Calculated properties

1. parallel bilayer of WSi2N4 on MoSi2N4 in AbBcBbA AbBcBbA stacking, atomic planes listed from the bottom, A/B/C for anions, layers strained to share one in-plane unit cell: r2SCAN+rVV10 (remark: not checked against measurements) energy relative to AbBcBbA BcCaCcB stacking 63.96 meV per unit cell, interlayer spacing between the facing atomic planes 3.494 Å, electrostatic potential step (vacuum above minus below) 1.5 mV